{"formula": "perovskite SrTiO3 with 4 Ca for Sr in 8 formula units", "case": "one quasi-random cell, (111) film clamped to the lattice of SrRuO3, space group P1, pseudocubic axes a ≤ b ≤ c", "xc": "r²SCAN+rVV10", "remark": "not checked against measurements; the perovskite cell's tilts and polarity may come from its cation order", "largest departure of a unit-cell angle from 90° [deg]": 1.1}
{"formula": "tetragonal ordered Ga₀.₅Al₀.₅Sb", "sg": "P-4m2", "case": "Niᵢ center, chemically ordered alloy", "xc": "r²SCAN+rVV10 with HSE06 band edges", "remark": "a lower state may be missing", "highest stable charge q [e]": 1, "lowest value of q among the stable charge states [e]": 0.00}
{"formula": "cubic magnesium oxide (MgO)", "sg": "Fm-3m", "case": "B_Mg-Al_Mg associate, defect charge +1, Cs point symmetry", "xc": "PBEsol at r²SCAN's lattice", "average distance between the defect B atom and 3 neighboring O atoms [Å]": 1.527, "average distance between the defect Al atom and 4 neighboring O atoms [Å]": 1.948}
{"formula": "Ru(0001), with a quarter layer of O in hcp hollows (2×2)", "case": "surface Ru atom (bonded to 9 Ru, and to O of the adsorbate; 1.2 Å below the adsorbate-free surface's top heavy atom) beside intact adsorbed (3-aminopropyl)triethoxysilane, coverage 0.57 per nm²", "xc": "PBEsol ΔSCF on r²SCAN+rVV10 geometries", "remark": "its lab check passed, but had no case like this", "Ru 3d5/2 binding energy (referenced to the Fermi level, calibrated to one measured line) [eV]": 279.65, "ΔE_B(Ru 3d5/2) relative to the substrate line [eV]": -0.35}
{"formula": "h-BN-like Zn₀.₆₇Mg₀.₃₃O with 4.17% Sr substitution on the cation sublattice, layers constrained to be planar", "case": "cell and ions relaxed to zero stress, single Zn₃₀Mg₁₆Sr₂O₄₈ SQS cell", "xc": "LDA", "remark": "not checked against measurements", "relative energy with respect to the wurtzite phase [meV per formula unit]": 60.0}
{"formula": "alpha-Al2O3", "sg": "R-3c", "case": "Mg on Al's site next to Mg on Al's site, charge +1, spin 3/2, about C1 symmetry, nucleus: O with 2 Al at 1.83 to 1.97 Å and 2 Mg at 1.99 to 2.28 Å, with the most spin, mean of 2 alike", "xc": "r²SCAN on HSE06 geometries", "remark": "the ground state is unsure", "¹⁷O quadrupole coupling constant [MHz]": -10.3, "spin density integrated over the atom's Voronoi cell [electrons]": 0.600}
{"formula": "amorphous Ga-Zn oxide (Ga:Zn = 2:1)", "case": "Ga atom (with a share of the trapped electrons; neighbours O at 1.86, 1.87 and 1.92 Å; nearest metal Ga at 2.43 Å; 1.75 Å from the defect) at an O vacancy (charge 0; the missing O was bonded to 2 Ga and 1 Zn; nearest metals Ga at 1.4 Å, Ga at 1.7 Å, Zn at 2.3 Å, Ga at 3.1 Å and Ga at 3.1 Å)", "xc": "LAK ΔSCF on r²SCAN geometries", "remark": "not checked against measurements; a learned potential made the glass", "Ga 2p BE shift vs. mean Ga BE of the defect-free film [eV]": -0.62}
{"formula": "cubic rhodium aluminide (RhAl)", "sg": "Pm-3m", "case": "vacancy-mediated migration of vanadium, on the Rh sublattice, in a pair with one Rh vacancy", "xc": "PBEsol on r²SCAN geometries", "remark": "not checked against measurements; an upper bound; activation energies built on it missed their lab check", "migration barrier in all three dimensions [eV]": 3.57, "peak energy of the highest impurity–vacancy exchange step, measured from the most strongly bound impurity–vacancy pair [eV]": 3.20}